Computed values

Sn2PtSe6 (space group P-31m), sheet, 1 layer thick | HSE06 | calculated min. direct gap 2.247 eV
Sc2Fe3Ir (space group R-3m), neutral Fe vacancy, 24 atoms/cell | r2SCAN | density of states within about 0.4 eV of the Fermi energy 0.645 states/eV per atom | spin polarisation near the Fermi level -34.72 % | net spin magnetisation per cell 23.77 Bohr magnetons | maximum atom-resolved spin moment 2.813 Bohr magnetons
K2MnH6(110) surface (space group Fm-3m), t_film = 11.4 Å | PBEsol | calculated E_gap 1.68 eV
Ba2OsInO6 (space group Fm-3m), K incorporated on the Ba sublattice, 1 of 6 replaced | GAM (remark: not the ground state) | net spin magnetisation per cell 7.999 Bohr magnetons | maximum atom-resolved spin moment 1.849 Bohr magnetons